At the DFT-r2SCAN level, otavite (cadmium carbonate) shows a G-modulus of 36 GPa and an E of 97 GPa.